Simulation summary

Q: What does GGA-PBEsol give for Cu₃Ni in No. 123?
A: The density of electronic states g(E) within roughly 0.2 eV on either side of the Fermi level is 0.587 states/eV per atom and the mean magnitude of the group velocity on the Fermi surface is 4.853 10⁵ m/s.